Calculated properties

tetragonal Be4Si3C5 [I-4m2, no. 119], interstitial H (H_i) by the study of a defect (r2SCAN, against HSE06's band edges) → ΔHf of the defect at EF = E_VBM + Eg/2 in its most favorable growth limit 1.47 eV
tetragonal TaFeRuAl [P4/nmm, no. 129] by HSE06 → calculated band gap 1.02 eV
hexagonal Fe7Al3B8 [P6/mmm, no. 191] by r2SCAN → mass density 6.01 g/cm3, energy above the lowest-energy combination of other phases 64 meV/atom, cohesive energy per atom 5.39 eV atom⁻¹, N(EF) 0.23 per eV per atom
CoNi2B [Pnma], (122) surface by r2SCAN → specific surface energy 2.52 J m⁻²